First-principles data

| Formula | Symmetry | System | Method | Remark | Result |
|---|---|---|---|---|---|
| tetragonal NbAl3 | I4/mmm, No. 139 | D0₂₂ lattice under isotropic (hydrostatic) tension | r²SCAN | - | lowest phonon frequency at 12% mean linear strain (small-supercell wavevectors, translational modes excluded, negative if imaginary) 1.72 THz |
| HfZrO4 | Pc | Ta on Hf's site next to a vacancy of O, polar orthorhombic phase, Hf and Zr in alternate (001) planes, charge 0, spin 1/2, on the O site with 2 Hf and 2 Zr at a mean 2.19 Å, about C1 symmetry, nucleus: Zr with 6 O at 2.07 to 2.36 Å, 3.27 Å from the atom with the most spin | r²SCAN on HSE06 geometries | hardly checked against measurements for such a metal; the isotropic part is numerically unsure by about 3 MHz; the isotropic part lacks core polarization; in a test radical the isotropic part was over 25% off the all-electron value | ⁹¹Zr isotropic hyperfine coupling constant 12.1 MHz |
| reaction of [NbO(H3SiO4)(OH)2(H2O)2] with H4SiO4 in water to give [NbO(H3SiO4)2(OH)(H2O)2] and H2O | - | ligand, in any protonation state: silicate | r²SCAN-D4/SMD//B3LYP-D4 with 12 explicit outer waters | not checked against measurements, and ωB97M-V/SMD's mean absolute error on binding constants is 2.5 log units | log10 equilibrium constant (25 °C) 2.3 |
| zinc-blende GaP | F-43m | Te on P's site next to a vacancy of P, charge +1, spin 1/2, about C1 symmetry, nucleus: Ga with 3 P at 2.37 to 2.38 Å, with the most spin | PBEsol on HSE06 geometries | this charge is never the stable one; the isotropic part lacks core polarization | ⁶⁹Ga isotropic hyperfine coupling 1393 MHz; Ga-69 dipolar hyperfine constant A_dip (A∥ = A_iso + 2A_dip) 60.5 MHz |
| oxygen vacancy (V_O) in the vicinity of the SiO2/GaN(1-100) interface | - | site in the amorphous SiO2 film, 2.3 Å off interface 1, CN = 2 (Si) | HSE06 | one site in one model; a metastable level; this method missed its lab check | Et − Ev (+2/+1), GaN 1.90 eV; depth of the (+2/+1) level below the GaN conduction band minimum 1.31 eV; (+2/+1) charge transition level above the VBM of amorphous SiO2 2.87 eV; separation between the amorphous SiO2 conduction-band edge and the +2/+1 trap level, EC − Et 4.61 eV; Et − Ev (+1/0), GaN 0.92 eV; depth of the (+1/0) level below the GaN conduction band minimum 2.29 eV |
| amorphous gallium zinc oxide with an atomic Ga:Zn ratio of 5:1 | - | Ga atom (bonded to 4 O at 1.80 to 1.89 Å), pristine, quenched model 3 | LAK on r²SCAN geometries | such values missed their lab check; a learned potential made the glass | C_Q(⁷¹Ga) -11.0 MHz |
| SiC | F-43m | interstitial N at the Si core of the Lomer edge dislocation, Burgers vector 1/2⟨110⟩, line along ⟨110⟩, glide plane (001), core structure: 5/7 ring, one defect per 12.3 Å of line | HSE06 on r²SCAN geometries | not checked against measurements; the crystal between the cell's cores is strongly sheared | bulk defect level (0/-1) above Ev 2.20 eV |
| CH3CHOH on (111)-oriented rhodium with a preadsorbed MeCp density of 1.9 × 10¹⁴ cm⁻² | - | surface cell area 1.57 nm² | RPBE//rev-vdW-DF2 | the same calculation in rev-vdW-DF2 missed its lab check on clean surfaces | formation energy (gas-phase references: CH4, H2O, H2) 2.76 eV |